{"formula": "rhombohedral Cu3Te2", "sg": "R32", "xc": "LDA (VWN)", "near-Fermi-level density of states (DOS, window half-width ≈ 0.2 eV) [states/eV per atom]": 0.650}
{"formula": "tetragonal AgF4La", "sg": "P4/mmm", "xc": "DFT-HSE06", "volume [Å³ per atom]": 16}